| crystal | space group | system | theory | remark | result |
|---|---|---|---|---|---|
| a bilayer of HfSSe (Se-Hf-S from the bottom) on HfS2 sliding from AbC AcB to AbC BaC stacking | - | sites lettered from the bottom, anions in capitals, strained to a common lattice | rev-vdW-DF2 | not checked against measurements | lattice constant 3.645 Å; shift in the vacuum electrostatic potential step, Δ(V_above − V_below) -126.6 mV; 2D ferroelectric polarization (half the magnitude of the out-of-plane dipole change per area on switching) 0.560 pC/m |
| Zr in place of one Ti atom 1.3 Å below the Al-terminated Al3Ti(110) surface | - | - | RPBE on rescaled rev-vdW-DF2 geometries | the same calculation in rev-vdW-DF2 missed its lab check on pure metals | substitutional energy of Zr at the Ti site (μ_Zr and μ_Ti from the pure solids) -0.16 eV; solute segregation energy (zero at the corresponding site 4.0 Å deep, negative where this site is more stable) -0.04 eV |
| diniobium nitride | #162 | In interstitial | r2SCAN | not checked against measurements; a lower, disordered structure isn't counted; it pushes an atom of N off its site | E_sol(In) vs. bulk In 8.50 eV |
| RhAl | Pm-3m | La migration by the vacancy mechanism, on Al's site, paired with a vacancy of Al | optB86b-vdW on r2SCAN geometries | not checked against measurements | binding energy of the solute–vacancy pair (positive values mean binding) 0.44 eV |